## HV$_2$ (No. 134)
r2SCAN results
maximum zone-center phonon frequency without the nonanalytic correction: 1705 cm-1
lowest optic-mode frequency ω$_{opt}$,min: 186 cm-1
in-phase vibration frequency of H and its periodic replicas: 1516 cm-1

## Au$_3$Bi$_2$Sb$_2$Y$_3$ (No. 199)
a learned potential, quasi-harmonic to first order, on a structure that the potential relaxed and DFT didn't results
α$_L$ (directional avg., 300 K, ML potential): 11.8 ppm/°C
average coefficient of linear thermal expansion between 300 and 1000 K from a machine-learned interatomic potential: 12.0 ppm/°C
thermodynamic Grüneisen parameter at 300 K computed with a machine-learned interatomic potential: 1.89
(∂P/∂T)_V at 300 K from a machine-learned interatomic potential: 3.15 MPa/K
lattice thermal expansion coefficient (1/a)(da/dT) at 300 K with an ML potential: 11.8 ppm/°C
linear thermal expansivity parallel to b at T = 300 K (machine-learned force field): 11.8 ppm/°C

## OsPSb (No. 31)
HSE06 results
calculated electronic band gap: 0.90 eV

## B$_4$Ba$_2$Ir$_2$Rh$_3$ (No. 69)
LDA results
inverse absorption coefficient α⁻¹ at 30.4 nm from time-dependent density functional theory: 19.2 nm
inverse absorption coefficient α⁻¹ at 58.4 nm from time-dependent density functional theory: 5.3 nm
TDDFT reflectance at 30.4 nm: 1.23 %
TDDFT reflectance at 58.4 nm: 19.1 %

## AuGaNa (No. 44)
r2SCAN results
v$_F$: 7.23 10⁵ m/s

## Pt$_3$RbSe$_4$Tl (No. 8)
r2SCAN+rVV10 results
ΔE$_f$: -0.56 eV atom⁻¹

## LiSi2P3 (Cc)
r2SCAN results
effective hole mass m$_h$* along the direction of largest mass: 2.80 mₑ
energy separation to the next band at the valence band maximum: 0.27 eV
minimum interband spacing to the next-higher band over near-edge electron states: 1.00 eV
closest approach in energy of the top valence band to the next lower band around the VBM: 0.18 eV
energy separation between the CBM and the opposite-spin conduction band edge: 0.00 eV
magnitude of the exchange splitting of the valence band edge: 0.00 eV

## CrSeS (C2/m)
r2SCAN+rVV10 results
volume per atom: 19.0 Å3/atom

## CuLu$_3$S$_7$Si (No. 173)
HSE06 results
calculated electronic band gap: 3.08 eV

## PbHfSe3 (Pnma)
derived from perturbation theory for the dielectric response (r2SCAN) results
greatest of the three principal refractive indices: 3.21
largest principal Born effective charge of Hf: 6.86 e

## PbTaSbO6 (P312)
r2SCAN results
ΔE$_f$: -2.11 eV atom⁻¹

## AsS$_2$Y$_3$ (No. 139)
r2SCAN results
volume per atom: 22.3 Å3/atom

## Hf2CN (R-3m)
r2SCAN results
spread of SC gap Δ(k) over the FS, r2SCAN: 31 %
r2SCAN superconducting coherence length in the clean limit: 696 nm
clean-limit London penetration depth (r2SCAN): 34 nm
λ$_{ep}$⟨(ħω)²⟩ with the r²SCAN functional: 996 meV²
logarithmic moment ω$_{log}$ of the Eliashberg spectral function at the r2SCAN level: 32.4 meV

## Hg3In2Se5I2 (P1)
r2SCAN+rVV10 results
electron band mass: 0.15 mₑ

## RbNa2B3O6 (Cc)
r2SCAN results
ρ: 2.75 g/cm3
formation energy ΔE$_{cp}$ relative to the most competing phases: 25 meV atom⁻¹
cohesive energy of the solid: 5.62 eV atom⁻¹

## CHfN$_4$Th (No. 63)
r2SCAN results
remark: without LO-TO splitting
highest optical phonon frequency at Γ: 2047 cm-1